First-principles data

short-circuited metal-insulator-metal stack (metal: Pt(111), insulator: wurtzite Al0.67Sc0.33N(0001)), 8 cation planes thick, ordered alloy with zigzag chains of the rarer cation, fcc Pt strained to fit the film, abrupt single-domain model, polarized from bottom to top, with one N vacancy in the layer of cation plane 4 from the bottom, one per 55 Å², neutral cell, planes counted from the interface that the polarization points away from | r2SCAN+rVV10 (remark: not checked against measurements) | avg. cation Bader charge, cation plane no. 7 2.23 e | avg. cation Bader charge, cation plane no. 8 2.18 e